First-principles data

Ag3P11 (space group Cm, No. 8) (at p = 3 GPa) was studied in HSE06 hybrid DFT, where its computed VBM–CBM gap equals 1.41 eV.

Within LAK, In5GaSb5As (space group P3m1, No. 156) is found to have a mean atomic volume of 35.2 Å^3/atom.

Within LAK, Cs2CuRhF6 (space group Fm-3m) is found to have a mean atomic volume of 15.9 Å^3/atom.

Gd4SnPTe2 (space group P2/m, No. 10) was studied in AM05+U, where its N(E) within ~0.2 eV of EF equals 0.327 states/eV per atom, its near-EF spin polarization equals 25.69 % and its maximum atom-resolved spin moment equals 6.926 μ_B.

Ti2AuAg (space group Pmma) was studied in MACE-MPA-0 (machine-learned potential), where its mean atomic volume equals 17.0 Å^3/atom.

CdSnAs2 (space group Fdd2) was studied in r2SCAN meta-GGA, where its computed VBM–CBM gap equals 0.00 eV. In the lab, CdSnAs2 (chalcopyrite, I-42d) shows a band gap of 0.26 eV (298 K).

Within r2SCAN meta-GGA, WCu3 (space group Immm, No. 71) is found to have a formation enthalpy of 0.46 eV atom⁻¹.

Within DFT-LDA, InAu2Sb (space group P4/mmm, No. 123) ([100] axis strained uniaxially by +0.5%) (remark: doubtful: the k-mesh, or the interpolation on it, may be too coarse) is found to have a strain energy of 0.062 meV/atom and a longitudinal stress in uniaxial tension (+) or compression (−) of 0.047 GPa.